Calculated properties

* SrMgCdP2 in P21/c, temperature: 300, carriers: holes, doping: 19: DFT (r2SCAN) hole mobility μh at 300 K along the second-highest-mobility axis (AMSET) 51 cm²/Vs, Fröhlich scattering fraction for holes in the impurity-free crystal at 300 K 98 %, 1/τ_POP (holes, pure crystal, 300 K) 57.7 per ps, AMSET-calculated mobility at 300 K for a hole concentration of 10¹⁹ cm⁻³ 61 cm²/Vs, p-type conductivity at p = 10¹⁹ cm⁻³ and 300 K (AMSET) 98 S/cm, p-type PF_max (AMSET, best axis, 300 K) 26.5 μW/(cm K²)